SCAN+rVV10 run on ordered In0.25Ga0.75VO4 [C2] (remark: doubtful: it includes the strain energy of another functional's geometry) finished: E_form = -2.36 eV atom⁻¹
r2SCAN+D3(BJ) run on BiSb3Se4Te2 [Cm] finished: E_form = -0.24 eV atom⁻¹
HSE06 run on FeNb3Ta2 [Cm] finished: E_form = 0.07 eV atom⁻¹
HSE06 run on Mg5Sc4 [I4/mmm] finished: E_form = -0.04 eV atom⁻¹
PET-OMat-S (machine-learned potential) run on B2 AlPt finished: E_form = -0.94 eV atom⁻¹ [measured: AlPt (P213): formation enthalpy -47.95 kcal/mol (298 K)]
PET-MAD-S 1.6 (machine-learned potential) run on ordered Cd0.25Hg0.75S0.5Te0.5 [Amm2] finished: E_form = -0.31 eV atom⁻¹
r2SCAN run on ordered Ba0.5Sr0.5Ta0.5Nb0.5O3 [F-43m] finished: E_form = -3.16 eV atom⁻¹
r2SCAN+D4 run on Cu2Ga2Se3Te [C2] finished: E_form = -0.49 eV atom⁻¹
r2SCAN run on Sn2PbCaTe4 [Imma] finished: E_form = -0.71 eV atom⁻¹
HSE06 run on Ir10NbZr [C2/m] finished: E_form = -0.50 eV atom⁻¹
PBEsol run on Zn2AgSc [Fm-3m] finished: E_form = -0.31 eV atom⁻¹
r2SCAN+rVV10 run on ReOF2 [C2/m], two-dimensional (2D) nanosheet, 1 ML finished: E_form = -1.95 eV atom⁻¹
MACE-MPA-0 (machine-learned potential) run on AlZn4 [R-3m] finished: E_form = 0.03 eV atom⁻¹
PBEsol run on ordered Zr0.5Ti0.5AsTe [Imm2] finished: E_form = -0.85 eV atom⁻¹
PBEsol run on Al2BaS2Se2 [Cccm] finished: E_form = -1.40 eV atom⁻¹
PBEsol run on RbGaF3 [P-1] finished: E_form = -2.58 eV atom⁻¹
PET-OMat-S (machine-learned potential) run on Co4LaCaGe4 [P4/mmm] finished: E_form = -0.53 eV atom⁻¹
PBEsol run on Rh2LaB2N [I4/mmm] finished: E_form = -1.02 eV atom⁻¹
LDA run on ordered YPt2In0.5Ga0.5 [P-3m1] finished: E_form = -1.02 eV atom⁻¹
r2SCAN run on VTi2Zr2N5 [I4mm] finished: E_form = -1.71 eV atom⁻¹
r2SCAN+rVV10 run on SrNiO3 [P63mc] finished: E_form = -2.00 eV atom⁻¹
PBEsol run on Al3Cu7Ag2 [Imm2] finished: E_form = -0.14 eV atom⁻¹
PBEsol run on CoZrC [P-62m] finished: E_form = -0.40 eV atom⁻¹
PET-OMAD-S (machine-learned potential) run on Ga7N3Sb3As [P1] finished: E_form = -0.08 eV atom⁻¹